{"compound": "a-SiO2 (4.1 OH/nm²)", "system": "thiophene adsorbed, in-plane cell area 1.45 nm²", "method": "transition-state theory on optB88-vdW//r2SCAN+rVV10", "remark": "not checked against measurements; one patch of a glass that a learned potential made; the reference surface relaxed to a lower form; the slab has a lower form", "Arrhenius activation energy of molecular desorption (250 °C) [eV]": 0.72, "log10 of the rate constant of molecular desorption in s⁻¹ (150 °C)": 7.2, "log10 of the rate constant of molecular desorption in s⁻¹ (250 °C)": 8.9, "log10 of the rate constant of molecular desorption in s⁻¹ (350 °C)": 10.0, "log10 of the rate constant of molecular desorption in s⁻¹ (450 °C)": 10.8}